Simulation summary

YPt5Al2 [I4/mmm] / DFT-r2SCAN / dν/dP of the highest-wavenumber mode 3.0 cm-1/GPa / Grueneisen coefficient of the highest-lying vibrational mode 1.60 / min. Grüneisen γ (modes ≥ 50 cm-1) 1.58 / bulk modulus 190 GPa